{"compound": "C₁₆H₈F₂N₂S₂", "space_group": "P2₁/c", "method": "HSE06+D3(BJ)", "remark": "doubtful: it includes the strain energy of another functional's geometry", "formation energy per atom [eV/atom]": -0.1}